When Au on Si's site next to interstitial vanadium (V, which isn't a vacancy) in diamond cubic Si in Fd-3m (charge +2, spin 1, about C2v symmetry, nucleus: V with 9 Si at 2.45 to 2.77 Å and 1 Au at 2.75 Å, part of the defect and with the most spin) is calculated with HSE (remark: transition-metal guests' couplings missed their lab check; the orbital term is left out, and may be large), the smallest-magnitude principal value of the ⁵¹V hyperfine tensor is -66.0 MHz, the A(⁵¹V) principal value (second largest in magnitude) is -88.2 MHz, the strongest principal component of the vanadium-51 hyperfine coupling is -104 MHz and the core-electron contribution to the ⁵¹V Fermi contact coupling is -265 MHz.